c-silicon, substitutional vanadium impurity, charge 0, spin 1/2, about D2d symmetry, nucleus: Si with 3 Si at 2.35 Å and 1 V at 2.45 Å, 2.45 Å from the atom with the most spin, mean of 4 alike / DD-PBE0 on HSE06 geometries (remark: the ground state is unsure; sensitive to the k-mesh) / net spin on the atom (in its Voronoi cell) -0.042 electrons
4H-silicon carbide, Si interstitial (Si$_{\mathrm{i}}$), 4H polytype, charge -1, spin 1/2, about C1 symmetry, nucleus: Si with 4 C at 1.79 to 1.89 Å, 2.82 Å from the atom with the most spin / DD-PBE0 on HSE06 geometries (remark: this charge is never the stable one) / net spin on the atom (in its Voronoi cell) 0.015 electrons
monoclinic hafnia in P2$_1$/c, no. 14, Ti–vacancy complex (Ti$_{\mathrm{Hf}}$–v$_{\mathrm{O}}$), charge -2, spin 1, on the O site with 4 Hf at a mean 2.20 Å, about C1 symmetry, nucleus: Hf with 7 O at 2.04 to 2.27 Å, 3.37 Å from the atom with the most spin / PBEsol on HSE06 geometries / net spin on the atom (in its Voronoi cell) 0.028 electrons